Computed values

Formula; Symmetry; Method; Result
In₇PAs₆; R3m, rhombohedral; PET-OMat-S (machine-learned potential); "elastic stiffness constant C44 23.17 GPa; ν_H 0.272; Vickers hardness predicted by an empirical model 4.010 GPa; longitudinal wave speed c_L in a polycrystal 4.032 km s⁻¹; transverse elastic wave velocity in the polycrystal 2.256 km s⁻¹; θ_D from elastic constants 242.8 K"
MgGa3; Pm-3m; DFT-PBEsol; "elastic stiffness constant C44 15.13 GPa; ν_H 0.387; longitudinal wave speed c_L in a polycrystal 3.770 km s⁻¹; transverse elastic wave velocity in the polycrystal 1.618 km s⁻¹; θ_D from elastic constants 209.2 K"
AgNa₂YCl₆; R3, rhombohedral; PET-OMAD-S (machine-learned potential); "elastic stiffness constant C44 7.41 GPa; ν_H 0.381; longitudinal wave speed c_L in a polycrystal 3.534 km s⁻¹; transverse elastic wave velocity in the polycrystal 1.550 km s⁻¹; θ_D from elastic constants 178.1 K"
TiSi₆C₇; R3m, rhombohedral; PET-OMAD-S (machine-learned potential); "elastic stiffness constant C44 73.73 GPa; ν_H 0.249"
Hf₃MoRu₂; P4/mmm, tetragonal; PET-OMAD-S (machine-learned potential); "elastic stiffness constant C44 60.12 GPa; ν_H 0.318; longitudinal wave speed c_L in a polycrystal 4.496 km s⁻¹; transverse elastic wave velocity in the polycrystal 2.321 km s⁻¹; θ_D from elastic constants 301.4 K"
Y2Cu3Zn; R-3m; MACE-MPA-0 (machine-learned potential); "elastic stiffness constant C44 22.16 GPa; ν_H 0.332; longitudinal wave speed c_L in a polycrystal 4.055 km s⁻¹; transverse elastic wave velocity in the polycrystal 2.035 km s⁻¹; θ_D from elastic constants 261.0 K"
Ti4Pt4SnSi3; I-42m; PET-OMAD-S (machine-learned potential); "elastic stiffness constant C44 81.88 GPa; ν_H 0.317; longitudinal wave speed c_L in a polycrystal 5.176 km s⁻¹; transverse elastic wave velocity in the polycrystal 2.682 km s⁻¹; θ_D from elastic constants 345.6 K"
Hf2Zr2CN3; P-3m1; SevenNet-0 (machine-learned potential); "elastic stiffness constant C44 93.07 GPa; ν_H 0.322; longitudinal wave speed c_L in a polycrystal 6.228 km s⁻¹; transverse elastic wave velocity in the polycrystal 3.194 km s⁻¹; θ_D from elastic constants 462.6 K"
Cs₂N₃I; P4/mbm, tetragonal; PET-MAD-S 1.6 (machine-learned potential); "elastic stiffness constant C44 8.94 GPa; Γ-point frequency of the computational cell's topmost phonon branch 2115 1/cm; ν_H 0.245; longitudinal wave speed c_L in a polycrystal 2.585 km s⁻¹; transverse elastic wave velocity in the polycrystal 1.502 km s⁻¹; θ_D from elastic constants 159.0 K"
CsBrF₂; P6₃/mmc, hexagonal; BEEF-vdW; elastic stiffness constant C44 -0.76 GPa
Mg₂HgZn₃S₆; P3m1, trigonal; SevenNet-l3i5 (machine-learned potential); "elastic stiffness constant C44 17.50 GPa; ν_H 0.344; longitudinal wave speed c_L in a polycrystal 4.733 km s⁻¹; transverse elastic wave velocity in the polycrystal 2.309 km s⁻¹; θ_D from elastic constants 274.6 K"
Ti₂CoAl₃; P4/mmm, tetragonal; MACE-MPA-0 (machine-learned potential); "elastic stiffness constant C44 128.3 GPa; ν_H 0.272; longitudinal wave speed c_L in a polycrystal 7.545 km s⁻¹; transverse elastic wave velocity in the polycrystal 4.225 km s⁻¹; θ_D from elastic constants 572.4 K"